DFT results

| Formula | Symmetry | Case | Functional | Result |
|---|---|---|---|---|
| H dissolved in W with a vacancy fraction of 10 ppm at T = 475 °C | - | - | VASP (PBEsol) | migration energy 0.151 eV; trap binding energy 1.34 eV; log₁₀ of the effective diffusivity D_eff in m²/s -12.74; log10 of the apparent Sieverts constant in mol m⁻³ Pa^(−1/2) -1.44 |
| Fe3CdAlB3 | Cmcm | - | r2SCAN | cell volume per atom 10.6 Å³/atom |
| SnSe, doped with 10^18.8 cm⁻³ Na, grown at 420 °C with anion share 1 | - | - | HSE (33% exact exchange) | acceptor ionization energy 0.00300 eV |
| SrTh2Au2Si4 | P-6m2 | (0001) surface, another cut | PBE | E_surf 1.09 J m-2 |
| PtIrCl8 | C222 | - | HSE06 | calculated direct gap Eg^dir 2.46 eV |
| LiLu2Ru | Fm-3m, cubic | (111) surface | r2SCAN | work function Φ 2.77 eV |
| BaNH | Pnma, orthorhombic | - | HSE06 | calculated direct gap Eg^dir 2.48 eV |
| CuGa2PS6 | Cc, monoclinic | - | LDA | formation energy per atom -0.48 eV per atom |